DFT results

compound & case & theory & remark & isotropic ⁶⁹Ga hyperfine coupling a [MHz] & axial ⁶⁹Ga hyperfine coupling b (A∥ = a + 2b) [MHz] \\
\hline
alpha-gallium mononitride & H_i-Mn_Ga complex, charge 0, spin 5/2, about C3v symmetry, nucleus: Ga with 4 N at 1.94 to 1.99 Å, 4.46 Å from the atom with the most spin & r2SCAN on HSE06 geometries & the isotropic part lacks core polarization; in a test radical the isotropic part was over 25% off the all-electron value & 21.5 & 1.42 \\